We ran r2SCAN+rVV10 with HSE06 band edges on Sb on Se's site in cristobalite-like GeSe2 (I-42d) (remark: such peaks were too low in GaN; this method missed its lab check on levels) and found that its emission peak if radiative (hole capture at charge -1) is 1.31 eV.